First-principles data

* monoclinic Hf$_2$GeSiO$_8$ (No. 5), neutral Va$_{\mathrm{Hf}}$ (site 1 of 2), 24-atom cell: DFT (r2SCAN) computed widest DOS gap near the Fermi level E$_F$ 3.363 eV, computed E$_{gap}$ (HOMO-LUMO) 0.193 eV
* triclinic Mo$_4$S$_3$Te$_5$ (No. 1): DFT (LDA) computed widest DOS gap near the Fermi level E$_F$ 0.255 eV, computed E$_{gap}$ (HOMO-LUMO) 0.255 eV
* Li12Cu3Se2Br13 (P1), close pair: TM computed widest DOS gap near the Fermi level E$_F$ 0.843 eV, computed E$_{gap}$ (HOMO-LUMO) 0.837 eV
* cubic sodium lanthanum osmium hydride (NaLaOsH$_6$) (No. 216), Ba$_{\mathrm{Na}}$, 1 in 8: DFT (PBEsol) (remark: doubtful: the moment doesn't fit the electron count, so bands are partly filled on this k-mesh) computed widest DOS gap near the Fermi level E$_F$ 2.237 eV, computed E$_{gap}$ (HOMO-LUMO) 0.000 eV
* monoclinic K$_2$H$_2$FeOF$_5$ (No. 15), Sr$_{\mathrm{K}}$, 1 in 8: DFT (PBEsol) computed widest DOS gap near the Fermi level E$_F$ 1.320 eV, computed E$_{gap}$ (HOMO-LUMO) 0.000 eV
* orthorhombic Zn$_3$Ga$_2$Si$_3$N$_8$ (No. 35), In$_{\mathrm{Zn}}$ (4-fold site), 1 in 6: r2SCAN+D3(BJ)-ATM computed widest DOS gap near the Fermi level E$_F$ 0.727 eV, computed E$_{gap}$ (HOMO-LUMO) 0.000 eV
* triclinic AgSe$_2$O$_5$ (No. 2): HSE06+D3(BJ) (remark: doubtful: the cells may be in different spin or electronic states, so their differences needn't come from the stated change) computed widest DOS gap near the Fermi level E$_F$ 2.219 eV, computed E$_{gap}$ (HOMO-LUMO) 0.000 eV
* monoclinic indium gallium phosphide (InGa$_5$P$_6$) (No. 3), neutral In$_{\mathrm{Ga}}$ (site 1 of 3), 24-atom cell: M05 computed widest DOS gap near the Fermi level E$_F$ 2.921 eV, computed E$_{gap}$ (HOMO-LUMO) 2.921 eV
* Ge9Si7 (R3m), C substituting for Ge (site 6 of 9), 1 in 27: hybrid DFT (HSE06) computed widest DOS gap near the Fermi level E$_F$ 0.651 eV, computed E$_{gap}$ (HOMO-LUMO) 0.651 eV
* Si8C7Ge (F-43m): N12-SX computed widest DOS gap near the Fermi level E$_F$ 0.293 eV, computed E$_{gap}$ (HOMO-LUMO) 0.293 eV
* rhombohedral Cd$_4$Hg$_2$SSe$_5$ (No. 146), neutral Va$_{\mathrm{Hg}}$ (site 2 of 2), 24-atom cell: r2SCAN+D3(BJ)-ATM (remark: doubtful: the moment doesn't fit the electron count, so bands are partly filled on this k-mesh) computed widest DOS gap near the Fermi level E$_F$ 0.656 eV, computed E$_{gap}$ (HOMO-LUMO) 0.000 eV
* GeSi7 (P-4m2): hybrid DFT (HSE06) computed widest DOS gap near the Fermi level E$_F$ 1.073 eV, computed E$_{gap}$ (HOMO-LUMO) 1.073 eV
* InVO4 (Cmcm), Ir substituting for In, 1 in 6: rev-vdW-DF2 computed widest DOS gap near the Fermi level E$_F$ 1.608 eV, computed E$_{gap}$ (HOMO-LUMO) 1.608 eV
* rhombohedral Ga$_5$Al$_2$As$_6$Sb (No. 160): DFT (r2SCAN) computed widest DOS gap near the Fermi level E$_F$ 0.253 eV, computed E$_{gap}$ (HOMO-LUMO) 0.253 eV
* trigonal In$_3$GaSe$_2$S$_2$ (No. 156), Al$_{\mathrm{In}}$ (site 4 of 6), 1 in 18: HSE06+D3(BJ) computed widest DOS gap near the Fermi level E$_F$ 1.422 eV, computed E$_{gap}$ (HOMO-LUMO) 1.422 eV
* trigonal indium gallium arsenide (InGa$_2$As$_3$) (No. 157), Se$_{\mathrm{As}}$ (next to 4 Ga), 1 in 18: r2SCAN+D3(BJ)-ATM computed widest DOS gap near the Fermi level E$_F$ 0.281 eV, computed E$_{gap}$ (HOMO-LUMO) 0.000 eV